When a bilayer of GaSe-type Ga2SSe (S-Ga-Ga-Se from the bottom) on GaS in AbbA BaaB stacking (site letters run upward, cations lowercase and anions uppercase, layers constrained to equal in-plane lattice constants) is calculated with rev-vdW-DF2 (remark: not checked against measurements; sensitive to the choice of valence shells), the interlayer spacing d (between the facing atomic planes) is 3.148 Å.